Computed values

[HSE06 hybrid DFT] ordered Hg0.75Zn0.25Te in Amm2, under an applied pressure of 4 GPa: computed band gap Eg = 0.60 eV
[HSE12] YAgSe2 in C2/m, -0.5% equibiaxial strain in (010): computed band gap Eg = 2.92 eV
[HSE06 hybrid DFT] TiRhCu in C2/c: computed band gap Eg = 0.00 eV
[M06] YKSTe in R3m: computed band gap Eg = 2.94 eV
[DFT-LDA] NaScS2 in P-3m1: computed band gap Eg = 1.50 eV
[MS2] Li2BaI4 in C2/m: computed band gap Eg = 4.35 eV
[HISS] Hf3ZrTi2Au3Cu3 in Cmm2, +2.4% strain along the [001] axis, no transverse cell relaxation: computed band gap Eg = 0.00 eV
[DD-r2SCANH] yttrium orthoaluminate in Imma: computed band gap Eg = 7.28 eV
[HISS] ordered Zr3Mo0.5W1.5 in Amm2: computed band gap Eg = 0.00 eV
[PBEsol+D3(BJ)] cadmium sulphide in P63mc, under an applied pressure of 10 GPa: computed band gap Eg = 1.19 eV [experimental value: CdS (phase not stated) at ambient pressure: band gap = 2.4 eV (bulk macrocrystals)]
[PBEsol+DMFT] MgSc3Ru2 in P4/mmm: computed band gap Eg = 0.00 eV
[HISS] Pt2CoAl3 in P4/mmm: computed band gap Eg = 0.00 eV